First-principles data

formula, system, method, remark, result
the gas-phase dissociative electron attachment e⁻ + H2O → OH⁻ + H, -, B2GP-PLYP-D3(BJ)//ωB97X-D3(BJ), not checked against measurements, thermodynamic energy threshold E_thr at 0 K 3.19 eV
a-HfO2 with an OH site density of 6.7 sites/nm², "reaction O-H* + HfCl4 → O-HfCl3* + HCl at a full inhibitor layer of (dimethylamino)trimethylsilane (bound by SiMe3(NMe2) + H* → SiC3H9* + C2H7N; 2.5 per nm²), less one molecule per cell,, at a gas pressure of 10 Pa, in a 1.19 nm² simulation cell", transition-state theory on ωB97M-V//r2SCAN+rVV10, "not checked against measurements; from a constrained structure, not a true saddle; one patch of a glass that a learned potential made; the products lie above the transition state; with estimated vibrations", "Arrhenius activation energy for reaction from the adsorbed state (250 °C) 1.68 eV; common logarithm of the forward reaction rate coefficient (per second, from the adsorbed state) at 250 °C -3.1; log10 of the reaction probability per surface collision at 250 °C 0.0"